Task: estimate the optB88-vdW result for Sn3S2Se3Te in Cm, no. 8 (remark: doubtful).
Answer: electronic density of states near the Fermi level (within about 0.2 eV) 0.106 states/eV per atom

Task: estimate the PBE result for a (100) slab of titanium monosilicide (TiSi) in Cmmm, no. 65 (10.9 Å slab).
Answer: mean distance to the closest neighbouring atom 2.620 angstrom, separation of the film's two opposite outermost atomic planes 9.144 angstrom and smallest interatomic separation 2.590 angstrom

Task: estimate the PBE+D3(BJ) result for an In atom occupying a Sn lattice site in Cu3Sn in P6_3/mmc, no. 194 (1/6 substitution).
Answer: electronic density of states near the Fermi level (within about 0.4 eV) 0.272 states/eV per atom

Q: What does LDA give for ordered CuBr0.75Cl0.25 in P-43m, no. 215?
A: The polycrystalline longitudinal sound velocity is 3.788 km s⁻¹, the transverse acoustic velocity v_T in polycrystalline form is 1.375 km s⁻¹ and the elastic-constant Debye temperature T_D is 169.9 K.

As measured, NbSi2 (P6222) has a work function of 4.19 eV (298 K).
Task: estimate the PBE result for a (0001) slab of hexagonal niobium disilicide (11.0 Å slab).
Answer: vacuum work function 4.07 eV

Q: What does LDA give for a neutral native N interstitial in In6GaAlN8 in P3m1, no. 156 (supercell of 32 atoms)?
A: The maximum host-atom displacement Δr_max is 0.953 angstrom.

Q: What does PET-MAD-S 1.6+D3(BJ) (machine-learned potential) give for a neutral Sb-site vacancy (site 1 of 4) in Sb6SSe4Te4 in Cm, no. 8 (30-atom supercell, elemental reference states)?
A: The formation energy E_f is 1.20 eV.

Q: What does LDA give for a two-dimensional (2D) nanosheet of Hf3Se5Te in R3, no. 146 (1 layer thick)?
A: The electron affinity is 5.15 eV.

Task: estimate the PBEsol result for a neutral O-site vacancy (site 4 of 4) in ordered Hf0.75Zr0.25O2 in P2/m, no. 10 (supercell of 24 atoms).
Answer: calculated widest DOS gap near the Fermi level E_F 2.247 eV and calculated energy gap between occupied and unoccupied states 0.996 eV

Task: estimate the PET-OMat-S (machine-learned potential) result for a (11-20) slab of AlB2-type yttrium diboride in P6/mmm, no. 191 (8.2 Å slab).
Answer: specific surface energy 1.90 J m-2

Task: estimate the PBEsol result for a neutral Sb-site vacancy in titanium diantimonide (TiSb2) in I4/mcm, no. 140 (supercell of 24 atoms).
Answer: electronic density of states near the Fermi level (within about 0.4 eV) 0.595 states/eV per atom

Task: estimate the MACE-MPA-0 (machine-learned potential) result for a two-dimensional (2D) nanosheet of In4Ga2Se5S in Cm, no. 8 (1 layer thick) (remark: doubtful: it includes the strain energy of another functional's geometry).
Answer: E_form -0.53 eV atom⁻¹